1. ordered chalcopyrite zinc tin diphosphide, uniaxial strain ε = +0.8% along [001]: HSE06 strain averaged over the two transverse directions -0.261 %